{"formula": "wurtzite AlN", "sg": "No. 186", "case": "complex formed by a Mg atom occupying an Al lattice site and a Hf atom occupying an Al lattice site, charge -1, spin 1/2, about Cs symmetry, nucleus: N with 4 Al at 1.87 to 1.91 Å, 3.66 Å from the atom with the most spin, mean of 2 alike", "xc": "HSE06", "PAW-sphere p spin population of the atom [electrons]": 0.011}
{"formula": "cubic Y2O3", "sg": "No. 206", "case": "complex formed by a Ge atom occupying an Y lattice site and a Ge atom occupying an Y lattice site, charge -1, spin 1/2, on the Y site with 6 O at a mean 2.28 Å and the Y site with 6 O at a mean 2.28 Å, about C1 symmetry, nucleus: O with 3 Y at 2.15 to 2.24 Å, 2.86 Å from the atom with the most spin", "xc": "HSE06", "remark": "this charge is never the stable one", "PAW-sphere p spin population of the atom [electrons]": 0.070}
{"formula": "alpha-Al2O3", "sg": "R-3c", "case": "La on Al's site next to Y on Al's site, charge +2, spin 1, about C1 symmetry, nucleus: O with 2 Al at 1.88 to 1.95 Å, 1 O at 2.14 Å, 1 La at 2.22 Å and 1 Y at 2.26 Å, 6.04 Å from the atom with the most spin", "xc": "HSE06", "PAW-sphere p spin population of the atom [electrons]": 0.347}